Calculations on one Ag atom filling a single Ti vacancy 1.1 Å beneath the Si/Ti-terminated (0001) facet of Ti5Si3 with r2SCAN+rVV10 on rescaled rev-vdW-DF2 geometries (remark: the same calculation in rev-vdW-DF2 missed its lab check on pure metals; the slab may have a lower magnetic state) yield a ΔE_sub (Ag from Ag(s), Ti to Ti(s)) of 2.38 eV and a segregation energy relative to the equivalent site 3.8 Å below the surface (negative if this site is favored) of 0.04 eV. Calculations on Sn in place of one Si atom 0.6 Å below the Si-terminated hexagonal MoSi2(10-11) surface with RPBE on rescaled rev-vdW-DF2 geometries (remark: the same calculation in rev-vdW-DF2 missed its lab check on pure metals) yield a formation energy of substitutional Sn on the Si site (relative to bulk solid α-Sn and Si) of -0.02 eV and a segregation energy relative to the equivalent site 4.5 Å below the surface (negative if this site is favored) of -2.18 eV.